First-principles data

AuKSeS (I4/m)
functional: PBEsol+D3
remark: doubtful: it includes the strain energy of another functional's geometry
alloy formation enthalpy from the P4/mbm parent compounds KAuSe2 and KAuS2: 3.122 meV atom⁻¹